Computed values

Within DFT (r2SCAN), a Cd dopant on an Al site in cubic GaAl3P4 (No. 215) (atomically ordered alloy) is found to have a Cd–P nearest-neighbour bond length for charge 0 of 2.52 angstrom, a Cd displacement from the ideal lattice site, charge state 0 of 0.02 angstrom, a Cd–P nearest-neighbour bond length for charge -1 of 2.52 angstrom and a Cd displacement from the ideal lattice site, charge state -1 of 0.01 angstrom.